DFT results

formula	method	activation barrier from the adsorbed reactant [eV]
CH3N(CH2)CH3(ads) → CH3N(CH2)CH2(ads) + H(ads) on Al/Cu-terminated η2-CuAl(001) in the b < c < a axis setting	RPBE//rev-vdW-DF2	1.55